Calculated properties

CdCuO2 (I-42d)
functional: PBEsol+SOC
average DOS within approximately ±0.2 eV of the Fermi level: 0.544 states/eV per atom
highest spin moment of any atom: 0.533 μ_B
maximum absolute local orbital moment: 0.077 μ_B

TaAgAl2 (P4/mmm)
functional: r2SCAN meta-GGA
(ρλ)_c: 21.64 10⁻¹⁶ Ω m²

Al3As2N (Cmc21)
functional: DFT-LDA
formation energy: -0.8 eV/atom

Cd2Hg4STe5 (P3m1)
functional: Stillinger-Weber (force field)
remark: without LO-TO splitting
ω_max(Γ): 310 cm-1

AgZn2GaTe4 (I-42m)
functional: r2SCAN meta-GGA
lowest zone-centre optic mode frequency (negative when imaginary): 43.22 cm-1

MgPbF6 (Fm-3m)
functional: optB88-vdW
remark: doubtful
harmonic mean of the directional hole effective masses: 3.181 m_e

AlB3N3As (R3m)
functional: DFT-LDA
remark: doubtful: it includes the strain energy of another functional's geometry
formation energy: -0.7 eV/atom

Pd4ZnCuAl2 (Cmmm)
functional: HSE06 hybrid DFT
B_0: 161 GPa

BaMg2As2O8 (R-3), at 4.5 GPa
functional: DFT (PBEsol)
volume per atom: 12 A^3/atom

Ga4AlP2As3 (R3m), +3% biaxial strain in the (0001) plane, other dimensions held
functional: SevenNet-l3i5 (machine-learned potential)
lowest zone-centre optic mode frequency (negative when imaginary): 47.32 cm-1

KSc2BiO6 (R3), at 8 GPa
functional: evGW0@r²SCAN
calculated bandgap: 3.4 eV

Mn5Ga (Cmmm)
functional: PET-OMat-S (machine-learned potential)
lowest zone-centre optic mode frequency (negative when imaginary): 155.7 cm-1

AgMg2GaS4 (I-42m)
functional: vdW-DF3-opt2
formation energy: -1.1 eV/atom

Cs2BaMg2S4 (C2/m)
functional: r2SCAN meta-GGA
average of the 6 shortest interatomic distances from the Ba site: 3.164 angstrom

Ba2HfO4 (I4/mmm)
functional: mBEEF
calculated bandgap: 4.1 eV

Zr2Ag3 (P4/nmm)
functional: r2SCAN meta-GGA
remark: without LO-TO splitting
ω_max(Γ): 218 cm-1